{"compound": "ScIn2AlO6", "space_group": "R3", "system": "neutral In vacancy (site 2 of 2), 40-atom cell, from the pure elements", "method": "DFT-PBEsol", "formation energy E_f [eV]": 8.16}